Q: What does RPBE//rev-vdW-DF2 give for the reaction Ir(cod)(Cp)* → Ir(cyclo[CCHCHCHCH])(cod)* + H* on Ir(111) precovered with 5.6 CO per nm² (1.61 nm² cell, cod: 1,5-cyclooctadiene) (remark: the barrier may be too low, as DFT didn't follow the whole path; any barrier to entering the layer is left out)?
A: The E_TS relative to the gas-phase reactant is 1.34 eV.